DFT results

Within r²SCAN, In diffusion along the coincidence interface between Rh (111) and the O-terminated (0001) face of α-quartz SiO$_2$ (13:4 heterointerface supercell, azimuthal angle 13.9°, misfit strain of -1.5% and -1.5% accommodated in SiO$_2$) (remark: this method missed its lab check; an idealized interface; metastable, as the host can rebuild around the defect; may depend on the cell's width) is found to have an E$_m$ of the In interstitial/interstitialcy along [-101] of 1.53 eV and an E$_m$ of the In interstitial/interstitialcy along [1-21] of 1.53 eV.